## tetragonal TiAl(101) deposited on cubic ZrO2(111)
r2SCAN+rVV10 results
shortest distance across: 1.86 Å
interface dipole: 0.80 eV

## body-centered cubic W(110) deposited on cubic CdTe(110)
r2SCAN+rVV10 results
shortest distance across: 2.78 Å
interface dipole: 0.93 eV

## cubic ScAl3(100) deposited on cubic CrN(100)
r2SCAN+rVV10 results
shortest distance across: 1.94 Å
interface dipole: 0.95 eV

## hexagonal Mo2GaC(10-10) deposited on orthorhombic YF3(010)
r2SCAN+rVV10 results
shortest distance across: 2.26 Å
interface dipole: 0.76 eV

## cubic C(100) deposited on tetragonal Si3Ge(110) [diamond structure (100)]
r2SCAN+rVV10 results
shortest distance across: 1.85 Å

## full-Heusler Co2FeAl(100) deposited on orthorhombic Ba5Sb4(100)
r2SCAN+rVV10 results
shortest distance across: 2.59 Å
interface dipole: 0.26 eV

## P63/mmc Ru(0001) on P-6m2 InSe(0001)
r2SCAN+rVV10 results
shortest distance across: 2.49 Å
interface dipole: 0.61 eV

## tetragonal FePt(001) deposited on β-ThCl4(001)
r2SCAN+rVV10 results
shortest distance across: 2.44 Å
interface dipole: 0.33 eV

## hexagonal Tb(10-10) deposited on HfO2(010) [Pbca]
r2SCAN+rVV10 results
shortest distance across: 2.18 Å
interface dipole: -0.04 eV

## cubic Laves phase PrMg2(110) deposited on orthorhombic K2Se3(100)
r2SCAN+rVV10 results
shortest distance across: 2.43 Å
interface dipole: -1.59 eV

## tetragonal WSi2(001) deposited on cubic CaTe(100)
r2SCAN+rVV10 results
shortest distance across: 2.86 Å
interface dipole: 1.57 eV

## orthorhombic HfSi(210) deposited on ferroelectric orthorhombic HfO2(100)
r2SCAN+rVV10 results
shortest distance across: 2.07 Å
interface dipole: -0.42 eV

## orthorhombic HfSi(110) deposited on bixbyite Gd2O3(110)
r2SCAN+rVV10 results
shortest distance across: 1.75 Å
interface dipole: 2.51 eV

## P42/mnm RuO2(101) on C2/c CaAl4O7(100)
r2SCAN+rVV10 results
shortest distance across: 1.86 Å
interface dipole: 0.71 eV

## I41/amd Sn(110) on Cm B4C(010)
r2SCAN+rVV10 results
shortest distance across: 2.23 Å
interface dipole: 0.37 eV

## orthorhombic Mo2C(010) deposited on monoclinic Te2O5(001)
r2SCAN+rVV10 results
shortest distance across: 1.87 Å
interface dipole: -1.21 eV

## orthorhombic PtSi(100) deposited on monoclinic NdPO4(001)
r2SCAN+rVV10 results
shortest distance across: 1.72 Å
interface dipole: 0.72 eV

## CdI2-type PdTe2(0001) deposited on orthorhombic Cs2S3(110)
r2SCAN+rVV10 results
shortest distance across: 3.34 Å
interface dipole: 1.49 eV

## hexagonal C(0001) deposited on tetragonal AgGaS2(110)
r2SCAN+rVV10 results
shortest distance across: 3.45 Å
interface dipole: -0.21 eV

## β-Ta2N(0001) deposited on tetragonal Sr2ZnN2(001)
r2SCAN+rVV10 results
shortest distance across: 1.95 Å
interface dipole: 3.92 eV

## tetragonal Ni3P(110) deposited on B3 AlSb(110)
r2SCAN+rVV10 results
shortest distance across: 2.35 Å
interface dipole: 0.43 eV

## hexagonal WN(0001) deposited on monoclinic HfZrO4(102) [ferroelectric hafnia (210)]
r2SCAN+rVV10 results
shortest distance across: 1.97 Å
interface dipole: 1.40 eV

## Pa-3 CuS2(100) on P-3m1 CaZn2As2(10-11)
r2SCAN+rVV10 results
shortest distance across: 2.39 Å
interface dipole: 1.01 eV

## orthorhombic Al2TiO5(010) deposited on cubic C(110)
r2SCAN+rVV10 results
shortest distance across: 1.41 Å